4H-SiC, Ti_Si–O_i complex, 4H polytype, charge -2, Cs symmetry, atom: the defect's O, with 3 Si and 1 Ti as neighbours
functional: r²SCAN
highest single-atom vibrational wavenumber with all other atoms frozen: 679 cm-1
Einstein-oscillator wavenumber ν̃_E for one atom vibrating along its second-stiffest axis in an otherwise rigid lattice: 608 cm-1
lowest vibrational wavenumber from the single-atom partial Hessian (all other atoms frozen): 576 cm-1

alpha-quartz SiO2 in P3221, C on Si's site next to interstitial Na, charge +1, C1 symmetry, atom: the defect's C, with 4 O as neighbours
functional: r²SCAN
highest single-atom vibrational wavenumber with all other atoms frozen: 1020 cm-1
Einstein-oscillator wavenumber ν̃_E for one atom vibrating along its second-stiffest axis in an otherwise rigid lattice: 932 cm-1
lowest vibrational wavenumber from the single-atom partial Hessian (all other atoms frozen): 886 cm-1